| Compound | Space group | System | Theory | Result |
|---|---|---|---|---|
| Ba2RuNbO6 | P4/mmm | +3% uniaxial strain along [110] | WC | calculated VBM–CBM gap 0.0 eV |
| strontiofluorite (strontium fluoride) | - | under biaxial strain of +2.4% in the (110) plane | MACE-MPA-0 (machine-learned potential) | strain energy per atom 6.705 meV/atom; half-trace of the in-plane stress tensor (compression negative) 2.544 GPa |
| CoTi | No. 221 | biaxially strained by +1.5% in the (001) plane, cell otherwise fixed | PBEsol | average nearest-neighbour interatomic distance 2.569 Å; min. Co–1NN distance 2.569 Å; maximum first-shell Co–neighbour separation r_max 2.569 Å |
| Pt5S7Se3 | P3m1 | P3m1 order with 10% unlike pairs | rev-vdW-DF2 | volume 19 A^3/atom |